Simulation summary

Crystal & Space group & System & Method & Remark & Result \\
\hline
W₂OsB₂ & Pnnm & r2SCAN structure, axes c < a < b & r2SCAN & - & (ρ₀λ)_a, constant mean free path 20.0 ×10⁻¹⁶ Ω m²; ρλ along the b axis at constant λ 14.6 ×10⁻¹⁶ Ω m²; (ρ₀λ)_c, constant mean free path 10.6 ×10⁻¹⁶ Ω m²; ρ×λ figure of merit (constant mean free path, from the isotropic average of the conductivity tensor) 14.1 ×10⁻¹⁶ Ω m² \\
bcc W(110) / FeB-type TiSi(010) junction & - & listed from the bottom up, matched at 9:2 surface cells, strained by up to 2.5%, each crystal's close-packed rows turned from the last one's by 4° & r2SCAN & this method missed its lab check; an idealized interface; it has moments that may be an artifact & W_ad of the W/TiSi interface with W below 4.07 J/m2 \\
phosphosilicate glass (P/Si molar ratio 0.125, simulated as Si₃₂P₄O₇₄) & - & reaction Si-O + HF → Si-F + H-O of one molecule with one Si-O bond, at one 1.63 Å bond picked for a low transition state, with the attacked Si bonded to 4 O, and the leaving O to 2 Si at an angle of 127° to the bond & rev-vdW-DF2 on r2SCAN+rVV10 geometries & barely checked against measurements; the glass is a bond-switching model; probably about 0.2 eV too low, to judge by coupled cluster on molecules & TS energy (relative to the isolated molecule and bare glass) 0.46 eV; E_a (from the molecule's lowest state next to the bond) 0.86 eV \\
layered hexagonal GaN alloyed with Y (4.17% of the cation sublattice), flat layers imposed & - & stress-free, one quasi-random Ga46Y2N48 cell & r2SCAN+rVV10 & - & Bader charge of Ga (average) 1.70 e; Bader charge of Y (average) 1.99 e; Bader charge of N (average) -1.71 e \\